Simulation summary

| Crystal | Case | Theory | Remark | ¹⁷O quadrupole coupling C_Q (eQV_zz/h) [MHz] | Asymmetry parameter η of the electric field gradient tensor |
|---|---|---|---|---|---|
| reduced-density amorphous InGaZnO4 (ρ = 5.24 g cm⁻³) | O atom (bonded to 2 In and 2 Ga at 1.91 to 2.42 Å), pristine structure from quench run 5 | r²SCAN | such values missed their lab check; a learned potential made the glass | 3.49 | 0.72 |